Crystal & Symmetry & System & Functional & Remark & Result \\
\hline
Sn$_2$ZnMgP$_4$O$_{16}$ & C2/m & - & HSE06 & - & calculated bandgap energy 4.8 eV \\
Zr$_4$ScN$_5$ & - & (110) surface slab, t$_{film}$ ≈ 10 Å, surface ∥ parent {210}_cubic & rev-vdW-DF2 & - & calculated bandgap energy 0.0 eV \\
Ni$_3$PtFe$_3$Mn & Cm & - & HSE06 & not the ground state & magnetic moment per atom 2.0 μB/atom \\
HfSn3S5Se3 & Cm & Te substituting for Se (site 2 of 3), 1 in 6 & HSE06 & - & calculated maximum gap around the Fermi energy 0.825 eV; calculated HOMO-LUMO gap 0.825 eV \\
Ba2Pt3ZnSi4 & P-4m2 & neutral Zn-on-Pt antisite (5-fold site), 30-atom cell & LDA & - & density of electronic states g(E) within roughly 0.4 eV on either side of the Fermi level 0.451 states/eV per atom \\
(010)-oriented PdRb$_2$O$_2$ surface & Immm & film thickness 9.2 Å & MS0 & doubtful: it includes the strain energy of another functional's geometry & surface energy σ 1.0 J m⁻² \\
(110)-oriented platinum digermanide surface & Pnnm & film thickness 16.9 Å & PBEsol & - & density of electronic states g(E) within roughly 0.4 eV on either side of the Fermi level 0.345 states/eV per atom \\
(110)-oriented InPdTiZr surface & P4mm & film thickness 10.6 Å & rev-vdW-DF2 & - & density of electronic states g(E) within roughly 0.2 eV on either side of the Fermi level 0.977 states/eV per atom \\